DFT results

formula  space group  case  method  substitution energy E_sub [eV]
MoSi2-type Au2Al  I4/mmm  In substituting for Al, 1 in 9  PET-OMat-S (machine-learned potential)  0.87